Computed values

According to transition-state theory on r2SCAN+rVV10, a lone Co adatom on the Ge-alloyed Mo(110) surface, with Ge in 25% of top-layer sites (remark: not checked against measurements; the added element's arrangement is assumed) has a rate per path of hopping in the easiest direction (25 °C) of 1700 s⁻¹, a rate per path of hopping in the easiest direction (100 °C) of 120000 s⁻¹, a rate per path of hopping in the easiest direction (250 °C) of 1.6e+07 s⁻¹ and a rate per path of hopping in the easiest direction (400 °C) of 2.3e+08 s⁻¹. According to BEEF-vdW on rev-vdW-DF2 geometries, an ordered monolayer of the phosphonic acid C8H19O3P (R-PO(OH)2 → RPO3H* + ½ H2, R = octyl) on clean Ti(0001) (coverage 3.85 molecules nm⁻², 2 per surface cell) (remark: not checked against measurements; r2SCAN+rVV10's magnetism here may be an artefact) has a work function of the uncoated surface of 4.53 eV. At the DFT-r2SCAN level, an Au dopant on a Ga site in CuAu-I ordered GaInAs2 [#115] (spin state with total moment 0 μB for defect charge 0 and 1 μB for defect charge -1) (remark: the spin is unsure; such values missed their lab check) shows an emission width at 0 K (hole capture at charge -1) of 0.07 eV. According to optB88-vdW//rev-vdW-DF2, the reaction SiH2I2* → SiH2I* + I* on Si-terminated Mo3Si(110) precovered with 8.9 Si per nm² (1.35 nm² cell) (remark: the same calculation in rev-vdW-DF2 missed its lab check on clean surfaces' barriers; DFT didn't follow the whole path) has an activation barrier from the adsorbed reactant of 0.35 eV, a reverse activation barrier from the separately adsorbed products of 1.29 eV and an energy of the transition state relative to the gas-phase reactant of -0.41 eV. According to DFT-r2SCAN, an O atom (bonded to 4 In; 3.32 Å from the defect) at an O vacancy with one H 4.0 Å away (charge -1; as H on metal; the missing O was bonded to 2 In and 2 Zn; the metals nearest to the vacant site are Ga at 1.6 Å, In at 1.6 Å, Zn at 2.1 Å, Ga at 3.2 Å and Zn at 3.4 Å) in amorphous multicomponent oxide with In, Ga and Zn cations in a mole ratio of 3:1:1 (remark: such values missed their lab check; a learned potential made the glass; it may ionize in a larger cell; metals trap two of the electrons, and in HSE06 such forms are almost never as stable as charge +1) has a quadrupole coupling C_Q of ¹⁷O of -2.07 MHz and a field-gradient asymmetry η of 0.48. At the rev-vdW-DF2 level, the band of the rock of CH3 bonded to C (mixed with the twist of CH2 bonded to C and S; the higher in wavenumber of 2 such; one mode per cell) at the reacting site after the step EtSH → SEt* + H* (EtSH dissociates at a bond to H) on bare W(110) (1.1 nm² cell) (remark: not checked against measurements; the product may have lower forms) shows an infrared intensity (per cell, field normal to the surface) of 0.6 km/mol. At the PBE0-D3(BJ) on r2SCAN+rVV10 geometries level, the reaction Si-O + H2S → Si-SH + H-O of one molecule with one Si-O bond in amorphous La2Si2O7 (at one 1.65 Å bond picked for a low transition state, with the attacked Si bonded to 4 O, and the leaving O to 1 Si and 2 La at angles of 96° and 108° to the bond) (remark: a learned potential made the glass) shows a theoretical gap of the cell at Γ (before the molecule comes) of 6.96 eV. At the r2SCAN with a full core hole level, an O atom (of a hydroxyl; neighbours Zn at 2.02 Å (which has 4 O), Zn at 2.11 Å (5 O), Zn at 2.12 Å (4 O); H at 0.968 Å; 0.97 Å from the defect) at interstitial H (charge +1; as a hydroxyl; nearest metals Zn at 2.3 Å, Zn at 2.4 Å, Zn at 2.5 Å, Zn at 2.7 Å and Zn at 2.7 Å) in gallium zinc oxide (amorphous, 1 Ga per 5 Zn) (broadening = 1 eV, energy calibrated to expt. ZnO peak) (remark: not checked against measurements; a learned potential made the glass; includes a lasting rearrangement of the glass) shows a peak cross-section of the O K-edge absorption (1st of 2 peaks) of 1.44 Mb and a peak cross-section of the O K-edge absorption (2nd of 2 peaks) of 0.69 Mb. According to r2SCAN+rVV10, the short-circuited Ti/wz-Zn0.67Mg0.33O/Ti heterostructure with all layers (0001)-oriented (8 cation planes thick, ordered alloy with zigzag chains of the rarer cation, hcp Ti strained to fit the film, single domain, at the interface that the polarization points toward) (remark: not checked against measurements; an electrode reconstructed; an interface reacted) has an areal density of contacts from the film's O to the electrode's Ti of 51.4 per nm², a shortest length of contacts from the film's O to the electrode's Ti of 1.98 Å, a mean length of contacts from the film's O to the electrode's Ti of 2.03 Å, an areal density of contacts from the film's Zn to the electrode's Ti of 14.7 per nm², a shortest length of contacts from the film's Zn to the electrode's Ti of 2.59 Å and a mean length of contacts from the film's Zn to the electrode's Ti of 2.64 Å. At the PBEsol ΔSCF on HSE06 geometries level, a C atom (bonded to 1 C at 1.51 Å and 3 Si at 1.96 to 1.99 Å; 1.6 Å from the defect's centre; 5.5 Å into the 4H-SiC from the interface) at a Si vacancy (charge +2; 6.8 Å into the 4H-SiC from the interface) in a stack of heterostructure of SiO2 on 4H-SiC with (11-20) substrate orientation (remark: atoms' shifts narrowly missed their lab check; one small model of the interface; atoms move off their sites) shows a core-level C 1s binding-energy shift (relative to the mean line inside the 4H-SiC without the defect) of 1.64 eV, an initial-state part of the C 1s shift (relative to the mean line inside the 4H-SiC without the defect) of 1.85 eV and a final-state (screening) part of the C 1s shift (relative to the mean line inside the 4H-SiC without the defect) of -0.21 eV. At the BEEF-vdW on rescaled rev-vdW-DF2 geometries level, out-diffusion of nitrogen at the (10-11) face of ruthenium (surface coverage of 4.5 N atoms per nm², 3 per supercell, most weakly adsorbed atom going from its most favorable site no deeper than 2.15 Å to its most favorable surface site, the rest left on the surface) (remark: not checked against measurements) shows an overall barrier (without zero-point energy) of 0.00 eV. According to r2SCAN+rVV10, the band of the umbrella of CH3 bonded to N (2 modes per cell) at the reacting site before the step NMe2* + H* → HNMe2 (earlier: HNMe2 dissociates at a bond to H) on clean Rh(111) (simulation cell of 1.0 nm²) (remark: not checked against measurements) has an infrared intensity (per cell, field normal to the surface) of 1.9 km/mol.